Simulation summary

SnHf$_{2}$N MAX phase (10$\bar{1}$2); r²SCAN; surface formation energy: 1.45 J m-2
PdLaSr (010) (Cmcm, no. 63); r²SCAN+rVV10; work function: 2.46 eV
Sn$_{4}$Sr$_{4}$O$_{11}$ (P1, no. 1); r²SCAN; formation enthalpy: -2.37 eV per atom
ordered AgTe$_{0.5}$S$_{1.5}$ (Cc, no. 9); r²SCAN+rVV10; magnetic moment: 0.00 Bohr magnetons per atom